Simulation summary

MgAt$_2$ (P4$_2$/nmc, tetragonal) by LDA => hole effective mass (harmonic mean over directions) 1.204 m_e
LaLuInF$_7$ (Amm2, orthorhombic) by optB88-vdW => hole effective mass (harmonic mean over directions) 4.809 m_e
AuC$_2$N$_3$ (Cmcm, orthorhombic) by rev-vdW-DF2 (remark: doubtful) => hole effective mass (harmonic mean over directions) 0.867 m_e
InScGaAl$_2$N$_5$ (Cm, monoclinic) by r2SCAN (remark: doubtful) => hole effective mass (harmonic mean over directions) 0.905 m_e
Ag2GaBS4 (I-4) by PBEsol => hole effective mass (harmonic mean over directions) 0.750 m_e
CaYCuS$_3$ (C2/m, monoclinic) by r2SCAN+D3(BJ)-ATM (remark: doubtful) => hole effective mass (harmonic mean over directions) 0.593 m_e
GaB$_2$N$_2$P (I-4m2, tetragonal) by TASK => hole effective mass (harmonic mean over directions) 0.323 m_e
ScInN$_2$ (R3m, rhombohedral) by LDA => hole effective mass (harmonic mean over directions) 0.518 m_e
HgSiPH (P3m1, trigonal) by MN15-L => hole effective mass (harmonic mean over directions) 0.450 m_e
Pb2Cd2S3Te (Cm) by PBEsol => hole effective mass (harmonic mean over directions) 0.458 m_e, arithmetic mean of the Voigt and Reuss shear moduli 18.58 GPa, E$_{Hill}$ 50.04 GPa, polycrystalline Poisson's ratio ν (Hill average) 0.347, polycrystalline longitudinal sound velocity 3.304 km s⁻¹, v$_t$ (polycrystal) 1.600 km s⁻¹
Br$_4$I$_3$Cl (Imm2, orthorhombic) by HSE06+D3(BJ) (remark: doubtful: it relaxed to a cell whose proportions differ from the given one's by over 8%) => hole effective mass (harmonic mean over directions) 0.773 m_e, maximum zone-centre vibrational frequency of the computational cell 211.4 1/cm, E$_{mix}$ (ref. BrCl and BrI, both Cmcm) -8.551 meV/atom
Ga$_3$AlN$_3$P (R3m, rhombohedral) by PBEsol (remark: doubtful: the gap is so narrow that the bands may be inverted) => hole effective mass (harmonic mean over directions) 0.350 m_e
FrAgHgS$_2$ (I-4m2, tetragonal) by TASK => hole effective mass (harmonic mean over directions) 0.856 m_e
chalcopyrite ZnSiN$_2$ by r2SCAN => hole effective mass (harmonic mean over directions) 1.181 m_e
Cu$_2$ZnCl$_4$ (P-42m, tetragonal) by PBEsol => hole effective mass (harmonic mean over directions) 1.553 m_e, arithmetic mean of the Voigt and Reuss shear moduli 11.53 GPa, E$_{Hill}$ 30.63 GPa, elastic stiffness constant C$_{11}$ 38.40 GPa, elastic stiffness constant C$_{12}$ 22.98 GPa, elastic stiffness constant C$_{13}$ 26.41 GPa
SrCaO$_2$ (R-3m, rhombohedral) by LAK => hole effective mass (harmonic mean over directions) 0.915 m_e
InBNAs (Amm2) by rev-vdW-DF2 => hole effective mass (harmonic mean over directions) 0.201 m_e, arithmetic mean of the Voigt and Reuss shear moduli 20.87 GPa, E$_{Hill}$ 56.82 GPa, polycrystalline Poisson's ratio ν (Hill average) 0.361, polycrystalline longitudinal sound velocity 4.622 km s⁻¹
Fr4ZnAsP (R3m) by r2SCAN => hole effective mass (harmonic mean over directions) 1.041 m_e, maximum zone-centre vibrational frequency of the computational cell 388.4 1/cm, E$_{mix}$ (ref. Fr$_4$ZnP$_2$ and Fr$_4$ZnAs$_2$, both R-3m) 0.547 meV/atom
MgCdZn$_4$S$_6$ (Pmm2, orthorhombic) by PBEsol => hole effective mass (harmonic mean over directions) 0.477 m_e, arithmetic mean of the Voigt and Reuss shear moduli 27.12 GPa, E$_{Hill}$ 72.23 GPa, polycrystalline Poisson's ratio ν (Hill average) 0.332, polycrystalline longitudinal sound velocity 5.211 km s⁻¹
BeZnS$_2$ (Pmc2$_1$, orthorhombic) by PBEsol => hole effective mass (harmonic mean over directions) 0.574 m_e, arithmetic mean of the Voigt and Reuss shear moduli 46.23 GPa, E$_{Hill}$ 117.9 GPa, structural energy difference relative to the P-4m2 form -6.84 meV/atom, polycrystalline Poisson's ratio ν (Hill average) 0.275
Cd$_2$HgZnSeS$_3$ (Pmm2, orthorhombic) by GLLB-SC => hole effective mass (harmonic mean over directions) 0.284 m_e
Cd4Pb2Se3STe2 (C2) by optPBE-vdW => hole effective mass (harmonic mean over directions) 0.819 m_e
BaY$_2$O$_4$ (Fd-3m, cubic) by r2SCAN => hole effective mass (harmonic mean over directions) 1.434 m_e
Ca2In2O5 (I-42m) by LDA => hole effective mass (harmonic mean over directions) 1.686 m_e